First-principles data

orthorhombic SrNi2Ge2 (space group Fmmm, #69) by rev-vdW-DF2 => mean density of states in a window of roughly ±0.4 eV centred on E_F 0.634 states/eV per atom
WMo7 (space group R-3m) by r2SCAN => mean density of states in a window of roughly ±0.4 eV centred on E_F 0.606 states/eV per atom
HfCu8In3 (space group P1), neutral In-on-Cu antisite (site 2 of 4), 36-atom cell by r2SCAN => mean density of states in a window of roughly ±0.4 eV centred on E_F 0.312 states/eV per atom
monoclinic Sn4SiGe5 (space group Cm, #8), Bi_Sn center (site 2 of 4), substituted fraction x = 1/12 by PBEsol => mean density of states in a window of roughly ±0.4 eV centred on E_F 0.181 states/eV per atom